Q: What does DFT-PBEsol give for hcp Ag [P63/mmc]?
A: The electronic DOS in a window of about ±0.4 eV centered on the Fermi energy is 0.290 states/eV per atom.

Task: estimate the DFT-PBE result for Ge<sub>2</sub>SiC [Pmm2, #25].
Answer: electronic DOS in a window of about ±0.4 eV centered on the Fermi energy 0.238 states/eV per atom

Q: What does DFT-PBEsol give for Al<sub>Si</sub> (site 2 of 4) in GeSi<sub>2</sub>C<sub>2</sub>Sn [P3m1, #156] (substitution level 1/12)?
A: The electronic DOS in a window of about ±0.4 eV centered on the Fermi energy is 0.140 states/eV per atom.

Q: What does DFT-PBEsol give for GaSe [P63/mmc]?
A: The electronic DOS in a window of about ±0.4 eV centered on the Fermi energy is 0.299 states/eV per atom.

Task: estimate the DFT-r2SCAN result for Ta<sub>2</sub>VB<sub>6</sub> [R-3m, #166] (remark: doubtful).
Answer: electronic DOS in a window of about ±0.4 eV centered on the Fermi energy 0.374 states/eV per atom

Task: estimate the DFT-PBEsol result for Mn<sub>Ti</sub> (next to 5 N) in TiNbCN [P-6m2, #187] (16.7% Mn substitution).
Answer: electronic DOS in a window of about ±0.4 eV centered on the Fermi energy 0.470 states/eV per atom, spin polarization near the Fermi level -7.94 % and highest spin moment of any atom 2.408 μB

Q: What does vdW-DF-cx give for P<sub>S</sub> (next to 3 Ta) in WTaS<sub>4</sub> [P-6m2, #187] (substitution level 1/16)?
A: The electronic DOS in a window of about ±0.4 eV centered on the Fermi energy is 0.349 states/eV per atom.

Task: estimate the TPSS result for LaIrCd [P-62m].
Answer: electronic DOS in a window of about ±0.4 eV centered on the Fermi energy 0.528 states/eV per atom

Task: estimate the DFT-PBEsol result for Ti<sub>Hf</sub> (next to 4 C and 2 N) in Hf<sub>4</sub>C<sub>3</sub>N [Pm-3m, #221] (substitution level 1/16).
Answer: electronic DOS in a window of about ±0.4 eV centered on the Fermi energy 0.202 states/eV per atom

Q: What does DFT (LDA) give for V<sub>3</sub>Co [Pm-3n, #223]?
A: The electronic DOS in a window of about ±0.4 eV centered on the Fermi energy is 1.036 states/eV per atom.

Task: estimate the DFT-PBEsol result for Si<sub>N</sub> in GaAlNP [Pmm2, #25] (12.5% Si substitution) (remark: doubtful: the average over energy may be far from the value at the Fermi level itself, and can even change the other way).
Answer: electronic DOS in a window of about ±0.4 eV centered on the Fermi energy 0.113 states/eV per atom

Q: What does WC give for RuMo<sub>3</sub>Si<sub>8</sub> [Cmmm, #65]?
A: The electronic DOS in a window of about ±0.4 eV centered on the Fermi energy is 0.337 states/eV per atom.